Simulation summary

LDA (VWN) run on Ir4Ni5 (space group I4/mmm, #139) finished: density of states N(E) averaged over approximately E_F ± 0.4 eV = 1.469 states/eV per atom